Q: What does PBEsol give for intermetallic Ba2Cu4Sn3Bi [P-4m2, #115]?
A: The V/N is 23.2 Å^3/atom.

Q: What does PBEsol give for the cesium silver bromide CsAgBr2 [P4/nmm, #129]?
A: The calculated minimum direct band gap is 2.158 eV.

Q: What does SevenNet-l3i5 (machine-learned potential) give for the strontium zirconium tantalum oxide Sr2ZrTaO6 [Fm-3m, #225] (on the lattice of Ba2ZrTaO6)?
A: The bulk modulus B_0 is 140 GPa.

Task: estimate the r2SCAN result for intermetallic Ti2WAl2 [C2/m, #12] (-2.4% biaxial strain in the (001) plane).
Answer: calculated E_g 0.00 eV

Task: estimate the PBEsol result for intermetallic MgZrPd2 [P63/mmc, #194].
Answer: bulk modulus B_0 132 GPa

Task: estimate the SOGGA result for the manganese platinum silicide MnPt7Si2 [I4/mmm, #139] (-2% uniaxial strain along [001]).
Answer: DOS near E_F (about ±0.2 eV) 0.440 states/eV per atom, spin polarization ratio near the Fermi energy 10.57 % and largest local spin magnetic moment μ_spin 3.747 Bohr magnetons

Q: What does PBEsol give for the barium hafnium oxide Ba4Hf3O10 [I4/mmm, #139]?
A: The calculated E_g is 3.56 eV.

Task: estimate the SG4 result for intermetallic Y2Ir6Al [C2/m, #12] (on the lattice of Y2Pt6Al).
Answer: DOS near E_F (about ±0.2 eV) 0.739 states/eV per atom

Q: What does r2SCAN+D3(BJ) give for C22H14N2O2S [C2/c, #15] (+0.8% biaxial strain in the (100) plane)?
A: The longest O–neighbour distance in the first coordination sphere is 1.434 Å and the strain perpendicular to the (100) plane is -0.308 %.

Task: estimate the r2SCAN result for the tin lead oxide Sn3PbO8 [Pm, #6] (+1% biaxial strain in the (001) plane).
Answer: V/N 12.2 Å^3/atom

Task: estimate the LDA result for the indium gallium aluminum nitride InGa3Al2N6 [C222, #21].
Answer: CBM effective mass 0.21 mₑ

Task: estimate the r2SCAN result for Ba2ScBiSn2O9 [Cmmm, #65] (on the lattice of Ba2ScBiPb2O9).
Answer: median energy of optical excitations 6.263 eV

Q: What does HSE06+D3 give for C8H7ClO2Ru [P-1] (at 4 GPa)?
A: The longest C–neighbour distance in the first coordination sphere is 1.474 Å and the ΔV/V_0 is -19.53 %.

Q: What does HSE06 give for the iridium germanide IrGe4 [P3121, #152] (-1.5% biaxial strain in the (0001) plane)?
A: The calculated E_g is 0.00 eV.

Task: estimate the r2SCAN result for intermetallic Ti2Cu3Ag3 [Pmm2, #25] (+2.4% biaxial strain in the (001) plane, other dimensions held).
Answer: DOS near E_F (about ±0.2 eV) 0.710 states/eV per atom, ΔE vs. the undeformed cell 14.40 meV atom⁻¹ and ⟨σ_∥⟩ (tension positive) 6.299 GPa

Q: What does vdW-DF3-opt2 give for AsS2 [P21, #4]?
A: The V/N is 21.7 Å^3/atom.

Task: estimate the B3PW91 result for alpha-Y2Si2O7 (-0.5% uniaxial strain along [001]).
Answer: calculated minimum direct band gap 6.988 eV

Task: estimate the PET-OMat-S (machine-learned potential) result for intermetallic Fe3Pd2Ni [Imma, #74].
Answer: V/N 13.0 Å^3/atom

Q: What does GW (G₀W₀@HSE06) give for InMnVF6 [P312] (-1.2% uniaxial strain along [11-20])?
A: The calculated E_g is 5.78 eV.

Q: What does OFR2 give for C6H9N3S2 [P21, #4] (+3% biaxial strain in the (001) plane, other dimensions held)?
A: The CBM effective mass is 2.09 mₑ.

Task: estimate the GW (G₀W₀@PBE) result for the barium lanthanum tantalum oxide Ba2LaTaO6 [R-3, #148] (+0.75% uniaxial strain along [1-100]).
Answer: calculated minimum direct band gap 5.091 eV

Q: What does MACE-MPA-0 (machine-learned potential) give for intermetallic Pt12Ag3Sn [P4/mmm, #123]?
A: The V/N is 16.1 Å^3/atom.

Q: What does r2SCAN give for the vanadium indium carbide V5InC2 [Immm, #71] (on the lattice of V5AlC2)?
A: The DOS near E_F (about ±0.2 eV) is 0.475 states/eV per atom.

Q: What does r2SCAN give for Ga4AlAsP4 [Imm2, #44]?
A: The m_h* (harmonic average over directions) is 0.253 mₑ.